α-cristobalite SiO2(101) with 4.9 Q3 silanols per nm², etch step (*O)SiF3 + HF(g) + HF(g) → *OH + HF(g) + SiF4(g) (HF breaking the last Si-O back bond, with a second HF as the proton's relay; once the site has reacted with 2 HF), lateral cell area of 1.63 nm²
functional: HSE06-D3(BJ)//r2SCAN+rVV10
remark: r2SCAN+rVV10 missed its lab check on barriers; a higher saddle may lie on the way; the saddle covers only a later part of the step
barrier height measured from the adsorbed state: 1.47 eV
ETS relative to the separated reactants: 0.25 eV

decomposition of adsorbed SiH3Cl to adsorbed SiH3 and adsorbed Cl on silicon-terminated C54 TiSi2(111) with 15.4 preadsorbed fluorine atoms per square nanometer, simulation cell of 1.36 nm² in the surface plane
functional: harmonic transition-state theory on optB88-vdW//rev-vdW-DF2
remark: the same calculation in rev-vdW-DF2 missed its lab check on clean surfaces' barriers; the surface itself rearranges; the layer rearranges into a lower form than its reference; the layer has a lower arrangement that the search missed; the barrier may be too high, as the path starts above the reactants' lowest state; counts from the reactant's rearranged layer; the top may be too high, as its layer is in a higher form than the reactant's; may include a further rebuilding of the surface
log10 of the forward rate constant in s⁻¹ at 200 °C: -9.3
log10 of the forward rate constant in s⁻¹ at 300 °C: -5.8
log10 of the forward rate constant in s⁻¹ at 400 °C: -3.3

amorphous phase of In-Ga-Zn-O with 3:2:1 cation stoichiometry, In atom (bonded to 6 O at 2.09 to 2.43 Å), quenched structure 3, no defects
functional: HSE06 on r2SCAN geometries
remark: such values missed their lab check, which had only other elements; a learned potential made the glass; the sign means little, as η is near 1
C_Q(¹¹⁵In): 268 MHz

gaseous Sb(OEt)2, name: diethoxoantimony
functional: G0W0@ωB97X-D3(BJ)//ωB97X-D3(BJ)
remark: not checked against measurements
binding energy of occupied level 7 counted down from the HOMO, degenerate levels counted once: 11.2 eV
binding energy of occupied level 8 counted down from the HOMO, degenerate levels counted once: 12.4 eV
binding energy of occupied level 9 counted down from the HOMO, degenerate levels counted once: 12.7 eV
binding energy of occupied level 10 counted down from the HOMO, degenerate levels counted once: 13.3 eV
binding energy of occupied level 11 counted down from the HOMO, degenerate levels counted once: 13.9 eV
binding energy of occupied level 12 counted down from the HOMO, degenerate levels counted once: 14.3 eV

O2 adsorbed on GaN(0001), with H on three in four of the top Ga atoms, coverage 0.95 per nm², reacted: O2H (with H from the surface, on Ga)
functional: HSE06-D3//r2SCAN+rVV10
remark: not checked against measurements; the slab has an unscreened polarization field; other products may be lower
reaction energy for chemisorption from the gas, with reaction at the surface (negative = exothermic): -2.28 eV

reaction Ti(HN(CH3)2)(N(CH3)2)2CpN* → Ti(N(CH3)2)2CpN* + HN(CH3)2* on N/Ti-terminated TiN(100)
functional: r2SCAN+rVV10//rev-vdW-DF2
remark: the same calculation in rev-vdW-DF2 missed its lab check; only an estimate, as no saddle converged
forward barrier Ea,fwd, referenced to the adsorbed reactant: 0.27 eV

complexation equilibrium VO2(H3PO4)(H2O)3⁺ + H3PO4 = VO(H2PO4)(H3PO4)(OH)(H2O)2⁺ + H2O in aqueous medium, ligand, in any protonation state: phosphate
functional: PBE0-D3(BJ)/SMD//B3LYP-D4 with no outer waters
remark: not checked against measurements, and ωB97M-V/SMD's mean absolute error on binding constants is 9.3 log units
log K at 25 °C: 5.7

ligand-exchange intermediate for Co(CH2CHCH2)(CO)3(g) + AlH(CH3)2(g) → CoH(CO)3(g) + Al(CH2CHCH2)(CH3)2(g), singlet state, off-pathway, with both old and new bonds present
functional: PW6B95-D3(BJ)//ωB97X-D3(BJ) (ωB97X-V for some structures)
remark: not checked against measurements
298 K enthalpy referenced to the isolated reactants: -51.3 kJ/mol

short-circuited Ir(111)/wurtzite Al0.86B0.14N(0001)/Ir(111) capacitor, 8 cation planes thick, ordered alloy with zigzag chains of the rarer cation, fcc Ir strained to fit the film, abrupt single-domain model, at the interface the polarization points away from
functional: r2SCAN+rVV10
remark: not checked against measurements
distance between the film's outermost cation plane and the first electrode plane: 2.62 Å
buckling of the interfacial electrode plane: 0.24 Å
Bader charge per unit area of the electrode half nearer the interface: 1.64 e/nm²
mean Bader charge on the outermost nitrogen atoms of the film: -1.98 e
maximum vertical offset Δz of the film's N from its outermost cations (positive toward the electrode): 0.63 Å

gaseous AsH(NH2), name: amidohydridoarsenic
functional: G0W0@ωB97X-D3(BJ)//ωB97X-D3(BJ)
remark: not checked against measurements
binding energy of occupied level 1 counted down from the HOMO, degenerate levels counted once: 7.7 eV
binding energy of occupied level 2 counted down from the HOMO, degenerate levels counted once: 10.3 eV
binding energy of occupied level 3 counted down from the HOMO, degenerate levels counted once: 10.8 eV
binding energy of occupied level 4 counted down from the HOMO, degenerate levels counted once: 11.0 eV
binding energy of occupied level 5 counted down from the HOMO, degenerate levels counted once: 11.6 eV
binding energy of occupied level 6 counted down from the HOMO, degenerate levels counted once: 13.8 eV

a-InGaZnO4 with 6.9 surface OH sites per nm², band of the antisymmetric C-H stretch of CH2 bonded to C and O (3 modes per cell) at the reacting site after the step O-H* + Si(OEt)4 → O-Si(OEt)3* + EtOH, lateral cell size 1.2 nm²
functional: DFT-PBEsol
remark: such values missed their lab check in r2SCAN+rVV10; one small patch, and a learned potential made the glass; the product may have lower forms
intensity-weighted ⟨ν̃_harm⟩: 2976 cm⁻¹

amorphous gallium-zinc oxide (5:1 Ga:Zn), O atom (bonded to 3 Ga; 2.72 Å from the defect) at an O vacancy holding one H (charge -1; as H on metal; the missing O was bonded to 3 Ga; nearest metals Ga at 1.5 Å, Ga at 1.5 Å, Ga at 1.8 Å, Ga at 3.3 Å and Ga at 3.5 Å)
functional: DFT (r2SCAN)
remark: such values missed their lab check; a learned potential made the glass; metals trap two of the electrons
C_Q(¹⁷O): 5.58 MHz
ηQ: 0.66

WF6 on AlN(10-10) with OH on all top Al sites and H on all top N sites, one per site, coverage 1.08 per nm², reacted: WOF6 (with O from the surface, on Al)
functional: RPBE-D3//r2SCAN+rVV10
remark: not checked against measurements; the surface is metastable, as it has a lower form; other products may be lower
reaction energy for chemisorption from the gas, with reaction at the surface (negative = exothermic): -0.87 eV

amorphous phase of In-Ga-Zn-O with 1:4:1 cation stoichiometry, O atom (bonded to 3 Ga; 3.16 Å from the defect) at interstitial H (charge -1; as a hydroxyl; nearest metals Ga at 2.3 Å, Ga at 2.5 Å, Ga at 2.5 Å, Ga at 2.6 Å and Ga at 2.7 Å)
functional: DFT (r2SCAN)
remark: such values missed their lab check; a learned potential made the glass; it may ionize in a larger cell; metals trap two of the electrons, and in HSE06 such forms are almost never as stable as charge +1
C_Q(¹⁷O): 4.62 MHz
ηQ: 0.55

reaction NiCl2(g) + 1/2 N2H4(g) → Ni(s) + 1/2 N2(g) + 2 HCl(g)
functional: r2SCAN+rVV10//rev-vdW-DF2
remark: this method missed its lab check, putting depositions too far uphill
electronic reaction energy ΔEr: -1.11 eV
ΔG_rxn (200 °C, each gas at 1 bar): -1.80 eV
ΔG_rxn (300 °C, each gas at 1 bar): -1.90 eV
ΔG_rxn (400 °C, each gas at 1 bar): -2.00 eV

Ge(100)-(2×1), with one Br on each dimer atom, etch step (*Ge)2(*GeBr)GeBr + Br2(g) → (*Ge)(*GeBr)GeBr2 + *GeBr (Br2 breaking the Ge-Ge back bond), 1.28 nm² cell
functional: RPBE//r2SCAN+rVV10
remark: not checked against measurements
reactant adsorption energy (negative if bound): 0.13 eV
ΔE (separated reactants → product): 1.04 eV